DFT results

Crystal, Symmetry, System, Method, Result
BaNb2O6, Pmma, -1.6% biaxial strain in the (010) plane, PBEsol, "hole mass (harmonic mean over directions) 1.894 m_e; energy relative to the unstrained cell 7.707 meV/atom; mean in-plane stress, positive in tension -5.288 GPa"
C6H5NO3, P2_1/m, under 1 GPa pressure, optB86b-vdW, hole mass (harmonic mean over directions) 2.301 m_e